Simulation summary

According to HSE06, a (011) slab of Gd5Y3O12 (I212121) (terminated by GdO3 over GdY, GdO3 and GdO2, from the bulk band edges) has an electron affinity of 0.22 eV.
At the HSE06 level, the (20-1) surface of Ba2InIrO6 (C2/m) (ending in Ba over O, from the bulk band edges) shows an electron affinity of 2.77 eV.